Cu2 O2 Sr1 (space group I41/amd) (temperature: 300) was studied in PET-MAD, anharmonic (SCPH), on a structure that the potential relaxed and DFT didn't, where its lowest static frequency in the superlattice at 300 K by SCPH in a learned potential equals 35 cm⁻¹, its static frequency of the softest mode that doubles the cell at 300 K by SCPH in a learned potential equals 50 cm⁻¹, its static frequency of the lowest optical mode at Γ, if it's polar, at 300 K by SCPH in a learned potential equals 58 cm⁻¹, its anharmonicity σ, with zero-point motion, at 300 K by SCPH in a learned potential equals 0.27, its vibrational free energy at 300 K by SCPH in a learned potential equals -2.7 meV per atom and its temperature from which it is stable by SCPH in a learned potential equals 0.0 K.

Co1 Nd1 Si3 (space group I4mm) (temperature: 300) was studied in PET-OMat, anharmonic (SCPH), on a structure that the potential relaxed and DFT didn't, where its lowest static frequency in the superlattice at 300 K by SCPH in a learned potential equals 55 cm⁻¹, its static frequency of the softest mode that doubles the cell at 300 K by SCPH in a learned potential equals 84 cm⁻¹, its anharmonicity σ, with zero-point motion, at 300 K by SCPH in a learned potential equals 0.19, its vibrational free energy at 300 K by SCPH in a learned potential equals 3.2 meV per atom, its temperature from which it is stable by SCPH in a learned potential equals 0.0 K and its anharmonicity σ, without zero-point motion, at 300 K by SCPH in a learned potential equals 0.18.